{"formula": "gas-phase electron-impact dissociative ionization e + GaH2I → GaH2⁺ + I + 2e", "xc": "PBE0-D3(BJ)//ωB97X-D3(BJ)", "remark": "not checked against measurements", "thermochemical threshold energy at 0 K [eV]": 10.33}
{"formula": "bare Ru(0001)", "case": "reaction MoO2Cl2 → MoOCl2* + O* at a full inhibitor layer of trimethoxy(propyl)silane (bound by Si(nPr)(OMe)3 → SiC6H15O3* + ½ H2; 1.9 per nm²), 1.57 nm² cell, gas at 10 Pa", "xc": "transition-state theory on optB88-vdW//r²SCAN+rVV10", "remark": "not checked against measurements; from a constrained structure, not a true saddle; the adsorbed precursor is ionized, so this holds only at about one per cell; the inhibitors move aside, over an unknown barrier; the product can fall back, so it assumes a further step that takes 1 s; the top may be a constrained point on the way into the layer; with estimated vibrations", "log10 of the net rate per site in s⁻¹, ignoring competing reactions (250 °C)": 4.2, "log10 of the net rate per site in s⁻¹, ignoring competing reactions (400 °C)": 2.7, "log10 of the net rate per site in s⁻¹, ignoring competing reactions (550 °C)": -0.2}
{"formula": "InGaZnO4", "sg": "P2/m, no. 10", "case": "lithium substitutional on zinc, Ga and Zn ordered in rows, charge +1, spin 1, about C1 symmetry, nucleus: Ga with 4 O at 1.84 to 1.87 Å, 2.66 Å from the atom with the most spin", "xc": "r²SCAN on HSE06 geometries", "quadrupole coupling eQVzz/h of ⁶⁹Ga [MHz]": 8.15, "net spin on the atom (in its Voronoi cell) [electrons]": -0.005}
{"formula": "gas-phase reaction Hf(N(CH3)2)3Cp + Si(OH)(NH2)3 → Hf(OSi(NH2)3)(N(CH3)2)3 + CpH", "case": "second reactant: a molecular model of a silanol on nitride; surface modeled: silicon nitride", "xc": "transition-state theory with Eckart tunneling on PBE0-D3(BJ)//ωB97X-D3(BJ)", "remark": "not checked against measurements; another of the model's groups binds in the highest saddle, which may lie too low", "log10 of the rate constant in cm³ molecule⁻¹ s⁻¹ (100 °C, high-pressure limit)": -19.1, "log10 of the rate constant in cm³ molecule⁻¹ s⁻¹ (200 °C, high-pressure limit)": -18.8, "log10 of the rate constant in cm³ molecule⁻¹ s⁻¹ (300 °C, high-pressure limit)": -18.5, "log10 of the rate constant in cm³ molecule⁻¹ s⁻¹ (400 °C, high-pressure limit)": -18.3}